NiSi (nickel silicide) (Imma, No. 74) (in the unit cell of NiAl) was studied in WC, where its electronic DOS in a window of about ±0.2 eV centered on the Fermi energy equals 0.595 states/eV per atom and its ⟨v<sub>F</sub>⟩ equals 4.253 10⁵ m/s.

Within GFN1-xTB (tight binding), NbMoS<sub>3</sub>Se (P3m1, No. 156) (-1.5% uniaxial deformation along [11-20]) (remark: doubtful: it relaxed to a cell whose proportions differ from the given one's by over 8%) is found to have a cell volume per atom of 17.1 Å3/atom.

Within r2SCAN, LuCuIn3 (I4mm) is found to have an electronic DOS in a window of about ±0.2 eV centered on the Fermi energy of 0.215 states/eV per atom, a ħω_p (directional average) of 4.278 eV, a free-carrier plasma energy in the ab plane of 4.837 eV, an ω<sub>p</sub> ∥ c of 2.849 eV, a direction-averaged ρλ of 25.61 10⁻¹⁶ Ω m² and a (ρλ)_ab of 20.62 10⁻¹⁶ Ω m².

BeHg<sub>4</sub>Se<sub>5</sub> (beryllium mercury selenide) (I-4, No. 82) (biaxial ε<sub>∥</sub> = -1%, (001) plane) was studied in PET-OMAD-S (machine-learned potential), where its softest optical mode frequency at q = 0 (negative if unstable) equals 25.49 cm⁻¹.

Within r2SCAN, CaMg<sub>2</sub>WO<sub>6</sub> (calcium magnesium tungsten oxide) (R3, No. 146) (remark: doubtful) is found to have an average electron effective mass of 2.73 m_0.

intermetallic MgSc<sub>2</sub>Pd<sub>3</sub> (P4/mmm, No. 123) (at 5 GPa) was studied in r2SCAN (remark: without LO-TO splitting), where its highest optical phonon frequency at Γ equals 303 cm⁻¹.

Within DSH, YScO<sub>3</sub> (yttrium scandium oxide) (P6<sub>3</sub>/mmc, No. 194) is found to have a calculated minimum direct energy gap of 6.465 eV.

TaCo2Ga (Fm-3m) (-3.6% biaxial strain in the (001) plane, other dimensions held) was studied in HSE06, where its net spin moment equals 0.50 μ_B/atom.